With r2SCAN, we obtain for Ta_Al in alpha-alumina (neutral, 2 unpaired electrons) a Ta displacement from the ideal lattice site of 0.08 Å.